Computed values

We ran r²SCAN+rVV10 on orthorhombic ErO(NO3) in Aem2 (remark: 4f moments left out) and found that its magnetization M is 0.00 Bohr magnetons per atom.
We ran r2SCAN meta-GGA on TiSn(BO3)2 in R3 and found that its V/N is 11.7 Å^3/atom.
We ran r2SCAN meta-GGA on Zr<sub>2</sub>Ge(10-10) surface in P-62m, No. 189 and found that its work function Φ is 3.65 eV.
When SrCu<sub>4</sub>Si<sub>2</sub>(001) surface in Cmmm, No. 65 (slab: large) is calculated with RPBE, the DFT-RPBE adsorption energy E<sub>ads</sub> of C is 2.45 eV.
When Zn<sub>4</sub>OF<sub>6</sub> in P4<sub>2</sub>/nmc, No. 137 is calculated with r2SCAN meta-GGA, the ρ<sub>calc</sub> is 5.45 g/cm^3, the energy above the convex hull of competing phases is 41 meV per atom and the crystal binding energy relative to isolated atoms is 3.65 eV/atom.
When TiPt<sub>12</sub>In<sub>3</sub>(111) surface in Im-3m, No. 229 is calculated with r2SCAN meta-GGA, the work function Φ is 5.07 eV.
When the (100) surface of NbFeAl in Amm2 is calculated with r2SCAN meta-GGA (remark: on the Nb side of (100), N next to Al and Nb, H to Nb), the r2SCAN dissociative adsorption energy of NH<sub>3</sub> (adjacent fragments) is -1.70 eV.
We ran HSE06 hybrid DFT on Mg5TeSe4 in I-4 and found that its computed direct gap E<sub>g</sub>^dir is 3.42 eV and its computed energy gap including spin-orbit interaction is 3.24 eV.